Compound & Space group & Method & Remark & K$_0$ [GPa] \\
\hline
trigonal Sn$_4$CdHg$_3$S$_8$ & P$\bar{3}$m1 & PET-OMat-S (machine-learned potential) & - & 16 \\
orthorhombic MoWCo$_4$Ni$_2$ & Cmmm & SevenNet-0 (machine-learned potential) & - & 240 \\
hexagonal TaNbPd$_6$ & P$\bar{6}$m2 & r2SCAN & - & 220 \\
orthorhombic FePd$_2$S$_2$ & Ibam & PET-OMat-S (machine-learned potential) & - & 114 \\
ZrAuAl & F-43m & MACE-MPA-0 (machine-learned potential) & - & 105 \\
rhombohedral Ni$_6$CoCu$_2$In$_6$ & R$\bar{3}$ & PET-OMat-S (machine-learned potential) & - & 106 \\
rhombohedral KNa$_2$LaI$_6$ & R3 & MACE-MPA-0 (machine-learned potential) & - & 12 \\
BaAgO2 & Cmmm & MACE-MPA-0 (machine-learned potential) & - & 75 \\
tetragonal RbAgHgSe$_2$ & I$\bar{4}$m2 & r2SCAN & - & 27 \\
tetragonal Mn$_3$Ni$_2$ & P4/mmm & PBEsol & doubtful & 170 \\
orthorhombic Mn$_3$Fe$_6$SiGe$_2$ & Immm & PET-OMat-S (machine-learned potential) & - & 254 \\
tetragonal Sc$_2$Rh$_4$Ag$_2$B & I4/mmm & HISS & - & 169 \\